Simulation summary

According to mTASK, triclinic ordered SrSe0.5S2.5 (space group P1, triclinic) has a CBM effective mass of 0.60 m₀.